Computed values

DFT (r2SCAN) run on CaPt2GeSi (space group P4/nmm) finished: unscreened intraband plasma energy = 4.83 eV, minimum Drude plasma frequency over polarization directions = 2.27 eV, energy of the lowest plasmon mode = 16.42 eV, plasmonic quality factor −ε_1/ε_2 at 633 nm = 0.65, α_s (opaque sample) = 36 %, T_vis of a 10 nm film = 38 %
DFT (r2SCAN) run on Y3Au4 (space group R-3) finished: volume-normalized absorption cross section of a small nanosphere in water (400–700 nm) = 31 μm²/μm³, volume-normalized absorption cross section of a small nanosphere in water (700–1350 nm) = 4.6 μm²/μm³
r2SCAN shifted to the HSE06 gap + SOC run on NaBiGe2Cl8 (space group P-1) finished: zero-frequency electronic refractive index = 2.10, electronic part of the relative permittivity (ε_el) = 4.39, real part of the complex refractive index at 589 nm = 2.24, double refraction at long wavelengths = 0.106, 589 nm birefringence = 0.169, Abbe number V_d = 7.0
r2SCAN+rVV10 shifted to the HSE06 gap run on CsYPuBr6 (space group P-31c) finished: calculated optical absorption onset relative to E_g = 0.02 eV, optical absorption edge at 10 μm⁻¹ (direct transitions only) = 1.77 eV, linear absorption coefficient (direct transitions, 589 nm) = 3.0 per μm, photovoltaic efficiency limit of a 0.5 μm film from direct optical transitions = 24.7 %
hybrid DFT (HSE06) run on alpha-PdCl2 (space group Pnnm) finished: calculated min. direct gap = 2.84 eV, calculated band gap with SOC = 2.32 eV
DFT (r2SCAN) run on PdAu2Al6 (space group Immm) finished: T_vis of a 10 nm film = 73 %, bandwidth of hyperbolic dispersion = 0.00 eV, mean imaginary part of the interband dielectric function from 800 to 2500 nm = 13
DFT (r2SCAN) run on CsRbCO3 (space group C2/c) finished: elastic modulus c11 = 72.4 GPa, elastic modulus c12 = 29.5 GPa, elastic modulus c13 = 19.0 GPa, elastic modulus c22 = 71.3 GPa, elastic modulus c23 = 18.1 GPa, elastic modulus c33 = 35.5 GPa
DFT (r2SCAN) run on Pd4PtZn5 (space group P4/mmm) finished: atomic volume = 14.0 Å³ per atom